1. rhombohedral VCo2Ni (space group R-3m): r2SCAN meta-GGA cell volume per atom 10.9 Å³ per atom
2. orthorhombic NaGd2Se3 (space group Immm): HSE06 hybrid DFT computed bandgap 0.00 eV